First-principles data

| Formula | Symmetry | System | Method | Theoretical VBM–CBM gap [eV] | experiment |
|---|---|---|---|---|---|
| Sn6Ge3Si | R3m | -0.8% biaxial strain in the (0001) plane | PBE+SOC | 0.00 | - |
| CaCdGeP2 | P63mc | +1% uniaxial strain along [11-20] | HSE06 | 0.38 | - |
| BaSrHf2O6 (barium strontium hafnium oxide) | Pm | on the lattice of BaSrTi2O6 | RPBE | 3.66 | - |
| ScCu2AlO4 (scandium copper aluminum oxide) | P-3m1 | - | HSE06 | 3.44 | - |
| Al3NAs2 | I-4m2 | - | r2SCAN+D3(BJ) | 0.70 | - |
| Ba2ZrTaO6 (barium zirconium tantalum oxide) | P4/mmm | +2% uniaxial strain along [100], other dimensions held | GGA-PBEsol | 0.00 | - |
| Al3PN2 | Cmc21 | -4.5% uniaxial strain along [001] | HSE06@PBE | 2.91 | - |
| 1T-SnSe2 | - | at 1 GPa | PBE0 | 1.41 | SnSe2 (P-3m1) at ambient pressure: band gap = 1.03 eV |
| TaNbFe4In2 | R-3m | -1.2% biaxial strain in the (0001) plane | TPSS | 0.00 | - |
| intermetallic CoNiAl2 | P4/mmm | - | r²SCAN | 0.00 | - |
| Pb3Ti2SnO9 (lead titanium tin oxide) | Pm | -1.6% uniaxial strain along [010] | GGA-PBE | 2.02 | - |
| Tl3VSe4 | I-43m | - | LDA | 1.48 | - |
| Sc3In2GaN6 (scandium indium gallium nitride) | P3m1 | - | GGA-PBEsol | 0.62 | - |
| wurtzite MgS | - | - | HSE06@PBE | 4.49 | - |
| NaLaZn2Cd2P4 | Pm | +3% uniaxial strain along [010] | HSE06@PBE | 1.11 | - |
| Sc5BN6 | P3m1 | - | HSE06 | 2.49 | - |
| 2H-WSe2 | P63/mmc | -0.8% biaxial strain in the (0001) plane | GW (G0W0 from PBE) | 1.17 | WSe2 (P63/mmc): band gap = 1.2 eV (n-type) |
| HfSnS4 (hafnium tin sulfide) | P-3m1 | at 1 GPa | PBE+D3(BJ) | 0.77 | - |
| HfZrO4 (hafnium zirconium oxide) | Cmmm | - | PBE0@PBE | 6.43 | - |
| HfSnO4 (hafnium tin oxide) | Cmmm | +2% uniaxial strain along [010], other dimensions held | GGA-PBE | 2.31 | - |
| SnGeTe2 | Pmn21 | - | GGA-PBE | 0.00 | - |
| Sn2GeSiO8 | Pmmm | +3% shear strain between [010] and [100] | PBE0 | 3.69 | - |
| Li2AgGe | Fm-3m | - | LDA | 0.00 | - |
| Pb2TiTaO6 (lead titanium tantalum oxide) | P4/mmm | +1% uniaxial strain along [100], other dimensions held | LDA | 0.00 | - |